## monoclinic N₈Si₃Sn₃ [C2]
mBEEF results
average electron effective mass: 0.26 m0

## triclinic C₆H₄ClNO₂ [P-1], at 3 GPa
HSE06+D3 results
average electron effective mass: 1.13 m0

## cubic Nb-Ni compound NbNi₇ [Fm-3m]
MACE-MPA-0 (machine-learned potential) results
polycrystalline P-wave velocity: 6.136 km/s
vt (polycrystal): 3.162 km/s
θD^el: 463.4 K

## tetragonal Y-Co-Zn compound Y₃CoZn₂ [P4/mmm], at 3 GPa
optPBE-vdW results
electron spin polarization in an energy window around EF: -10.53 %
maximum atom-resolved spin moment: 0.797 μB
MAE per atom (> 0 for easy axis): 0.004 meV atom⁻¹
MAE density (easy axis if positive): 0.034 MJ/m³
element-resolved orbital moment for the most magnetic element: 0.055 μB

## orthorhombic vanadium iron arsenide VFeAs₂ [Pmc2₁], ferromagnetic alignment
DFT (r2SCAN) results
magnetization M: 0.7 μB/atom

## Pt2Au [Fd-3m]
PET-OMAD-S (machine-learned potential) results
formation energy per atom: 0.2 eV/atom

## BaMgCdGa2 [F222]
PET-OMat-S (machine-learned potential) results
remark: without LO-TO splitting
highest phonon wavenumber at q = 0 (without LO–TO splitting): 214 1/cm

## orthorhombic AsCd₄ISe₂ [Aem2]
hybrid DFT (HSE06) results
volume: 31 Å3/atom

## monoclinic AgAs₂AuK₂Rb₂ [Pm], with the lattice vectors of Rb₂K₂AgAuP₂
hybrid DFT (HSE06) results
mean nearest-neighbour distance: 2.965 Å
As-site bond length averaged over the 2 nearest neighbours: 2.510 Å

## β-MoSi2 [P6222]
M06-SX results
computed smallest valence-to-conduction band gap at the same k-point: 1.367 eV

## rhombohedral Ni-Cu-In compound Ni₅CuIn₂ [R-3m]
PET-OMat-S (machine-learned potential) results
remark: without LO-TO splitting
highest phonon wavenumber at q = 0 (without LO–TO splitting): 227 1/cm

## monoclinic titanium chromium sulfide TiCr₂S₆ [C2/m], under uniaxial strain of -1.5% in the [010] direction
r2SCAN+SOC results
computed electronic band gap: 0.0 eV

## rhombohedral Co-Al compound Co₂Al₅ [R-3m], non-spin-polarized
DFT (LDA) results
computed electronic band gap: 0.0 eV

## tetragonal potassium sodium silver oxide KNa₂AgO₂ [I4/mmm]
MS0 results
remark: doubtful
hole conductivity effective mass (directional harmonic mean): 1.972 m0

## orthorhombic Be-Hf-Nb compound Be₈HfNb₃ [Fmmm]
DFT (r2SCAN) results
electronic density of states near the Fermi level (within about 0.4 eV): 0.374 states/eV per atom

## trigonal sodium calcium lanthanum bromide NaCaLaBr₆ [P3], with the lattice vectors of NaPbLaBr₆
hybrid DFT (HSE06) results
computed electronic band gap: 5.1 eV

## Fe2CoNiGe8 [Immm], +1.6% biaxial strain in the (010) plane
DFT-PBEsol results
volume: 17 Å3/atom

## CuO2 [P42/mnm]
LDA (VWN) results
remark: doubtful: it includes the strain energy of another functional's geometry
structural energy difference relative to the Cmcm form: -70.59 meV atom⁻¹

## trigonal mercury zinc sulfide HgZn₃S₄ [P3m1], (0001) in-plane biaxial strain of -1%
DFT-PBEsol results
remark: doubtful
εs: 11

## tetradymite-type Sb₂SeTe₂, +1.8% [1-100]/[0001] shear strain
rev-vdW-DF2 results
ΔE vs. the undeformed cell: 0.735 meV atom⁻¹
shearing stress (τ): 0.409 GPa

## Zn2HgS2Te [I-4m2], at 3 GPa
hybrid DFT (HSE06) results
volume: 24 Å3/atom

## tetragonal scandium manganese phosphide ScMn₂P₂ [I4/mmm]
SevenNet-l3i5 (machine-learned potential) results
remark: doubtful: it relaxed to a cell whose proportions differ from the given one's by over 8%
elastic stiffness constant C44: 50.86 GPa
Voigt-Reuss-Hill Poisson ratio ν_VRH: 0.339
polycrystalline P-wave velocity: 6.537 km/s
vt (polycrystal): 3.230 km/s
θD^el: 451.4 K

## rhombohedral francium chromium telluride FrCrTe₂ [R-3m]
TASK results
remark: doubtful
hole conductivity effective mass (directional harmonic mean): 0.613 m0

## trigonal rubidium zinc chromium fluoride RbZnCrF₆ [P312]
hybrid DFT (HSE06) results
magnetization M: 0.3 μB/atom

## monoclinic BiFe₂NPSr₂ [Cm]
hybrid DFT (HSE06) results
remark: doubtful: it includes the strain energy of another functional's geometry
formation energy per atom: -0.5 eV/atom

## tetragonal Rh-Cu-Al compound Rh₃CuAl₄ [P4/mmm]
DFT (r2SCAN) results
density ρ: 7.588 g/cm^3
mean nearest-neighbour distance: 2.572 Å
length of lattice vector a: 2.962 Å
cell parameter along the c axis: 11.98 Å
Cu-site bond length averaged over the 8 nearest neighbours: 2.562 Å

## monoclinic strontium bismuth niobium oxide Sr₂BiNbO₆ [C2/m], with the lattice vectors of Ba₂BiNbO₆
DFT (r2SCAN) results
mean nearest-neighbour distance: 2.170 Å
Sr-site bond length averaged over the 5 nearest neighbours: 2.639 Å

## orthorhombic Br₃Ca₂Cl₄Cs₄I [Amm2], under uniaxial strain of -0.5% in the [010] direction
hybrid DFT (HSE06) results
computed smallest valence-to-conduction band gap at the same k-point: 5.468 eV
ΔE vs. the undeformed cell: 0.097 meV atom⁻¹
uniaxial stress (+ tensile, − compressive): -0.135 GPa

## monoclinic C₂₆H₁₆Se₂ [P2₁/c]
r2SCAN+D3(BJ) results
remark: doubtful
average electron effective mass: 1.14 m0

## hexagonal hafnium titanium germanide HfTiGe [P-62m], under uniaxial strain of +2% in the [11-20] direction
DFT-PBEsol results
volume: 17 Å3/atom

## trigonal SSe₂TeW₂ [P3m1], (0001) in-plane biaxial strain of -0.8%
rev-vdW-DF2 results
volume: 21 Å3/atom

## orthorhombic W-Ir-Pd compound WIr₅Pd₂ [Fmmm]
MACE-MPA-0 (machine-learned potential) results
formation energy per atom: -0.1 eV/atom